DFT results

Calculations on ZnCaSrP2 in Cmc21, orthorhombic (-3% equibiaxial strain in (001), other strain components zero) with hybrid DFT (HSE06) yield a mean NN distance of 2.612 Å, a shortest bond length from P to its first coordination sphere of 2.396 Å and a longest P–neighbour distance in the first coordination sphere of 3.048 Å.

Calculations on In4AlP4As in R3m with BLYP (remark: doubtful: it includes the strain energy of another functional's geometry) yield a formation energy of -0.34 eV atom⁻¹.